## cubic Be4IrIn [No. 216]
AM05 results
volume: 10.5 Å³ per atom